Computed values

With transition-state theory on rev-vdW-DF2//r²SCAN+rVV10, we obtain for the reaction [C4H9S]* + MoCl5 → Cl* + [C4H9S]MoCl4 at a full inhibitor layer of butanethiol (bound by BuSH → C4H9S* + H*; 3.6 per nm²) on bare CoSi2(111), ending in a Si-Co-Si trilayer (1.10 nm² cell, gas at 10 Pa) (remark: not checked against measurements; each molecule is taken to wait as the bound ion; other bonds change too; the adsorbed precursor is ionized, so this holds only at about one per cell; with estimated vibrations) a log10 of the net rate per site in s⁻¹, ignoring competing reactions (250 °C) of -7.2, a log10 of the net rate per site in s⁻¹, ignoring competing reactions (400 °C) of -5.7 and a log10 of the net rate per site in s⁻¹, ignoring competing reactions (550 °C) of -4.9.

Calculations on the reaction Ir(MeCp)(chd) → C12H14Ir* + H* (by C-H scission; Ir(MeCp)(chd) = (1,3-cyclohexadiene)(methylcyclopentadienyl)iridium) at a full inhibitor layer of aniline (bound by aniline → C6H6N* + ½ H2; 5.4 per nm²) on clean Cu(111) (in-plane cell area 1.48 nm²) with r²SCAN+rVV10 (remark: not checked against measurements; a surface atom is drawn up, over an unknown barrier; from a constrained structure, not a true saddle) yield a transition-state energy (relative to the separated reactants) of 2.57 eV, an activation barrier (from the adsorbed state) of 3.08 eV and a shift of the transition-state energy by the inhibitor (inhibited less uninhibited surface, each at its best site) of 2.45 eV.

Calculations on H2 adsorbed on amorphous HfO<sub>2</sub> at a coverage of 6.7 OH/nm² after conversion of one O-H* site to O-Mo(NMe₂)₃* by Mo(NMe₂)₄ with release of HNMe₂ (in-plane cell area 1.19 nm²) with r²SCAN+rVV10 (remark: one patch of a glass that a learned potential made; the precursor's own reaction is doubtful) yield a change in the cell's dipole moment on adsorption (positive if its positive end points outward) of -0.02 e Å, a zero-point correction to the adsorption energy of 0.07 eV and a harmonic entropy of adsorption (250 °C, 1 bar) of -87 J/(mol K).

Calculations on the reaction Ru(EtCp)2 → C14H17Ru* + H* (by C-H scission; Ru(EtCp)2 = bis(ethylcyclopentadienyl)ruthenium) at a full inhibitor layer of pyridine (bound by pyridine → C5H4N* + H*; 2.0 per nm²), less one molecule per cell, on amorphous MoO<sub>3</sub> surface bearing 4.1 OH groups per square nanometer, a model of the native oxide on Mo metal (at a gas pressure of 10 Pa, in a 1.46 nm² simulation cell) with transition-state theory on rev-vdW-DF2//r²SCAN+rVV10 (remark: not checked against measurements; an unconfirmed saddle; its electronic state is in doubt; one patch of a glass that a learned potential made; with estimated vibrations) yield a log10 of the rate constant of the reaction from the adsorbed state in s⁻¹ (250 °C) of -8.1.